Simulation summary

HSE06 gives rubidium thiocyanate (RbSCN) in Pbcm a calculated VBM–CBM gap of 5.35 eV.

r²SCAN+D4 predicts that CdZnCl4 in I-4 has a calculated VBM–CBM gap of 4.09 eV.

DD-RSH-CAM with spin-orbit coupling gives Ga(NH₂)F₂ in Imm2 a calculated VBM–CBM gap of 9.44 eV.

r2SCAN gives YGa3 in Pm-3m a calculated VBM–CBM gap of 0.00 eV.